First-principles data

| Compound | Symmetry | System | Functional | Remark | Result |
|---|---|---|---|---|---|
| gas-phase reaction SiCl(CH3)3 → Si(CH2)(CH3)2 + HCl | - | - | r2SCAN-D4//PBE0-D3(BJ) | the same calculation in ωB97M-V missed its lab check on main-group barriers; the saddle lies below the separated products | transition-state enthalpy relative to reactants at 298 K, one step 291.9 kJ/mol |
| [1-100](22-45) STGB of hcp Hf | - | - | GGA-PBEsol | not checked against measurements; may depend on the cell's size; the boundary is a wide layer | work of separation (W_sep) 3.47 J/m^2 |
| amorphous HfO2 with 6.7 OH per 100 Å² of surface | - | tetrakis(tert-butoxo)hafnium adsorbed on a full inhibitor layer of butanethiol (bound by BuSH + OH* → C4H9S* + H2O; 3.3 per nm²), 1.19 nm² surface unit cell | r2SCAN+rVV10 | crowded by its periodic images; one patch of a glass that a learned potential made | shortest H···H distance between the molecule and an inhibitor 2.13 Å; height of the precursor's Hf relative to the undisturbed layer's topmost non-H atom 1.5 Å; net Bader charge of the adsorbed molecule 0.01 e |
| Ga vacancy near the interface of Al2O3 on GaN(0001) | - | 6.1 Å into the GaN from interface 1 (Ga-face (0001) GaN against Al2O3), site bonded to 4 N | TASK | one site in one model; the defect moves or rebonds away from this site; the same calculation in HSE06 missed its lab check | Et − Ev (+3/0), GaN 0.15 eV |
| bis(1-dimethylamino-2-methyl-2-propoxo)tin adsorbed on hydroxylated α-Al2O3(0001), with 15.3 bridging OH per nm² | - | molecular adsorption, coverage 0.73 nm⁻² | rev-vdW-DF2//r2SCAN+rVV10 | not checked against measurements; partly dissociated, with a bond stretched by over 18% | adsorbate binding energy Eb (more negative = stronger binding) -1.29 eV |
| hexagonal GaN | - | hydrogen in an interstitial position (H_i), charge +1, C3v symmetry, local vibrational mode: the 2nd highest of 2, mostly of atoms other than the defect's H, 2-fold degenerate, in a phonon gap | r²SCAN | - | squared amplitude of the normalised mass-weighted eigenvector on one N atom at a distance of 1.01 Å from the defect H 0.36; mode KE fraction on one nearby N 0.34; fraction of the mode's kinetic energy localized on the defect's H atom 0.02 |
| phosphosilicate glass with one P to eight Si (modelled as Si32P4O74) | - | reaction P-O + NH3 → P-NH2 + H-O of one molecule with one P-O bond, at one 1.56 Å bond picked as typical, with the attacked P bonded to 4 O, and the leaving O to 1 P and 1 Si at an angle of 143° to the bond | r2SCAN on r2SCAN+rVV10 geometries | barely checked against measurements; the glass is a bond-switching model; probably about 0.2 eV too low, to judge by coupled cluster on molecules; the highest of 2 saddles; the H passes by way of another atom; a higher saddle may lie on the way | transition state energy ETS (referenced to the free gas and pristine glass) 1.73 eV |
| Ta5N6 | P63/mcm | aluminum incorporated on the tantalum sublattice (AlTa), most stable of the symmetry-inequivalent sites | r²SCAN | - | q_Bader(Al) 2.55 e; atomic magnetic moment of aluminum 0.0 μ_B; V_rel -4.1 Å3; d_min(Al-N) 2.05 Å |